According to r2SCAN+DMFT at 600 K with a fixed double counting, HfNbMn3Ge [P63mc] (double counting: fixed, bands: r2scan, kelvin: 600) has a magnetic ions' share of the states at the poorer edge of the gap by DMFT, taken as 0 if there is no gap or a wide band sets it of 0.00 %.
According to r2SCAN+rVV10, Sn2NbTe6 [Pcc2] has a density of 6.51 g/cm³, an energy above competing phases of 32 meV/atom, a cohesive energy of 3.50 eV/atom and a states at Fermi level of 0.23 per eV per atom.